r²SCAN gives Ge_db + F (site back-bonded to three Ge) near the interface of a GeO2 film on a Ge(001) substrate (located in Ge, interface 2 at a distance of 1.4 Å) (remark: one site in one model; shallow levels aren't counted; a lower structure may be missing) a charge state stable for all Fermi levels in the Ge band gap of 0.00 e.